With optB88-vdW//rev-vdW-DF2, we obtain for the reaction Ru(MeCp)2* → Ru(cyclo[C(CH2)CHCHCHCH])(MeCp)* + H* on Ru(0001) precovered with 1.3 (MeCp) per nm² (1.59 nm² cell) (remark: the same calculation in rev-vdW-DF2 missed its lab check on clean surfaces' barriers) an activation barrier from the adsorbed reactant of 0.74 eV and an energy of the transition state less that on the clean surface, both relative to the gas of 0.44 eV.
With rev-vdW-DF2, we obtain for CH₃CH₂I(ads) → CH₂CH₂I(ads) + H(ads) on Mo(110) at a PhEt precoverage of 1.7 nm⁻² (1.75 nm² cell, PhEt: ethylbenzene) (remark: this method missed its lab check on clean surfaces' barriers; the layer rearranges into a higher form than its reference, and a lower one may exist; the search may have missed a lower arrangement of the layer; the saddle is mainly another motion than the bond's breaking; a reactant or product has no intact minimum; further bonds break past the saddle) an activation barrier from the adsorbed reactant of 0.26 eV.
With optB88-vdW//rev-vdW-DF2, we obtain for the reaction CoCp(CO)2* → Co(CO)2* + (Cp)* on Si-terminated CoSi2(111) precovered with 8.1 H per nm² (1.49 nm² cell) (remark: the same calculation in rev-vdW-DF2 missed its lab check on clean surfaces' barriers; the layer has a lower arrangement that the search missed; DFT didn't follow the whole path) an activation barrier from the adsorbed reactant of 0.70 eV and an energy of the transition state relative to the gas-phase reactant of -0.90 eV.
With optB88-vdW//rev-vdW-DF2, we obtain for the reaction Ir(acac)(CO)2* → Ir(CH3C(O)CC(CH3)O)(CO)2* + H* on Ir(111) precovered with 23.0 B per nm² (1.61 nm² cell, acac: acetylacetonate) (remark: the same calculation in rev-vdW-DF2 missed its lab check on clean surfaces' barriers; the layer has a lower arrangement that the search missed; the search may have missed a lower arrangement of the layer) an activation barrier from the adsorbed reactant of 2.44 eV, an energy of the transition state relative to the gas-phase reactant of -0.11 eV and an energy of the transition state less that on the clean surface, both relative to the gas of 1.67 eV.
Calculations on the reaction Al(C2H5)3* → Al(C2H5)2* + C2H5* on Al-terminated γ-TiAl(110) precovered with 17.5 F per nm² (1.37 nm² cell) with optB88-vdW//rev-vdW-DF2 (remark: the same calculation in rev-vdW-DF2 missed its lab check on clean surfaces' barriers; the surface itself rearranges; the layer has a lower arrangement that the search missed; the barrier may be too high, as the path starts above the reactants' lowest state; the search may have missed a lower arrangement of the layer; may include a further rebuilding of the surface) yield an activation barrier from the adsorbed reactant of 0.85 eV.
Calculations on SiH₂Cl₂* dissociating to SiH₂Cl* + Cl* on Co/Si-terminated CoSi(100) at 3.2 Me-amd/nm² (1.56 nm² cell, Me-amd: N,N'-dimethylacetamidinate) with rev-vdW-DF2 (remark: this method missed its lab check on clean surfaces' barriers; it may split as it lands; the layer has a lower arrangement that the search missed) yield an activation barrier from the adsorbed reactant of 0.37 eV.
With RPBE//rev-vdW-DF2, we obtain for the reaction Zr(MeCp)* → Zr(cyclo[C(CH3)CHCCHCH])* + H* on Al-terminated D023-ZrAl3(110) an activation barrier from the adsorbed reactant of 1.92 eV.
Calculations on the reaction Rh(Me-amd)(CO)2* → Rh(CH3NC(CH3)NCH2)(CO)2* + H* on Rh(111) (Me-amd: N,N'-dimethylacetamidinate) with rev-vdW-DF2 (remark: this method missed its lab check; a ligand is bound by another atom than usual) yield an activation barrier from the adsorbed reactant of 0.70 eV.